First-principles data

We ran harmonic transition-state theory on optB88-vdW//rev-vdW-DF2 on the reaction MoF5* → MoF4* + F* on Mo(321) (remark: the same calculation in rev-vdW-DF2 missed its lab check on barriers; it probably has a faster way to split) and found that its log10 of the forward rate constant in s⁻¹ (200 °C) is 12.5, its log10 of the forward rate constant in s⁻¹ (300 °C) is 12.5, its log10 of the forward rate constant in s⁻¹ (400 °C) is 12.5, its log10 of the backward rate constant in s⁻¹ (300 °C, per site at unit coverages) is -0.3 and its log10 of the reaction probability per collision from the gas (300 °C) is 0.0.